Compound & Space group & Case & Theory & Remark & Configurational energy (P63mc ordering taken as zero) [meV per atom] \\
\hline
trigonal ordered Hf$_{0.5}$Ti$_{0.5}$As$_{0.5}$Sb$_{0.5}$ & P3m1, trigonal & P3m1 ordering, 12% unlike pairs & PET-OMAD-S (machine-learned potential) & - & -67.97 \\
monoclinic ordered GaSb$_{0.25}$As$_{0.75}$ & Pm, monoclinic & - & SCAN & doubtful: it includes the strain energy of another functional's geometry & 4.947 \\
trigonal ordered GaTe$_{0.5}$S$_{0.5}$ & P3m1, trigonal & P3m1 ordering, 17% unlike pairs & MS-B86bl & doubtful: it includes the strain energy of another functional's geometry & -0.706 \\